compound	symmetry	theory	result	experiment
ThTcPO	P4/nmm, tetragonal	PBEsol, quasi-harmonic to first order	mean linear thermal expansivity at 300 K calculated with the PBEsol functional 7.0 10⁻⁶/K; PBEsol mean coefficient of linear thermal expansion (CLTE) between 300 and 1000 K 7.6 10⁻⁶/K; mode-averaged Grüneisen parameter at 300 K calculated with the PBEsol functional 1.51	-
Mg₂Ni₃Si Laves phase	-	PBEsol, quasi-harmonic to first order	mean linear thermal expansivity at 300 K calculated with the PBEsol functional 11.8 10⁻⁶/K; PBEsol mean coefficient of linear thermal expansion (CLTE) between 300 and 1000 K 12.9 10⁻⁶/K; mode-averaged Grüneisen parameter at 300 K calculated with the PBEsol functional 1.65; PBEsol thermal pressure coefficient at 300 K 4.79 MPa/K	-
ErZn₂Ga₂	I4/mmm, tetragonal	PBEsol, quasi-harmonic to first order	mean linear thermal expansivity at 300 K calculated with the PBEsol functional 15.8 10⁻⁶/K; PBEsol mean coefficient of linear thermal expansion (CLTE) between 300 and 1000 K 16.3 10⁻⁶/K; mode-averaged Grüneisen parameter at 300 K calculated with the PBEsol functional 1.83; PBEsol thermal pressure coefficient at 300 K 4.21 MPa/K	-
LiGe	I4₁/a, tetragonal	PBEsol, quasi-harmonic to first order	mean linear thermal expansivity at 300 K calculated with the PBEsol functional 20.7 10⁻⁶/K; mode-averaged Grüneisen parameter at 300 K calculated with the PBEsol functional 1.15; PBEsol thermal pressure coefficient at 300 K 2.57 MPa/K	-
xenotime YPO₄	I4₁/amd, tetragonal	PBEsol, quasi-harmonic to first order	mean linear thermal expansivity at 300 K calculated with the PBEsol functional 4.4 10⁻⁶/K; PBEsol mean coefficient of linear thermal expansion (CLTE) between 300 and 1000 K 5.5 10⁻⁶/K; mode-averaged Grüneisen parameter at 300 K calculated with the PBEsol functional 0.77; PBEsol thermal pressure coefficient at 300 K 1.79 MPa/K	linear thermal expansion coefficient 6.2 10⁻⁶/K (zircon, 293 to 1273 K, dilatometer)
YPtSb	P6₃mc, hexagonal	PBEsol, quasi-harmonic to first order	mean linear thermal expansivity at 300 K calculated with the PBEsol functional 11.0 10⁻⁶/K; PBEsol mean coefficient of linear thermal expansion (CLTE) between 300 and 1000 K 11.3 10⁻⁶/K; mode-averaged Grüneisen parameter at 300 K calculated with the PBEsol functional 1.82; PBEsol thermal pressure coefficient at 300 K 3.35 MPa/K	-
UPt₄Ge₁₂	Im3̄, cubic	PBEsol, quasi-harmonic to first order	mean linear thermal expansivity at 300 K calculated with the PBEsol functional 10.3 10⁻⁶/K; PBEsol mean coefficient of linear thermal expansion (CLTE) between 300 and 1000 K 10.9 10⁻⁶/K; mode-averaged Grüneisen parameter at 300 K calculated with the PBEsol functional 1.71; PBEsol thermal pressure coefficient at 300 K 3.72 MPa/K	-
Al₄ZrN₅	R3m, rhombohedral	PBEsol, quasi-harmonic to first order	mean linear thermal expansivity at 300 K calculated with the PBEsol functional 4.9 10⁻⁶/K; PBEsol mean coefficient of linear thermal expansion (CLTE) between 300 and 1000 K 6.6 10⁻⁶/K; mode-averaged Grüneisen parameter at 300 K calculated with the PBEsol functional 1.19; PBEsol thermal pressure coefficient at 300 K 2.93 MPa/K	-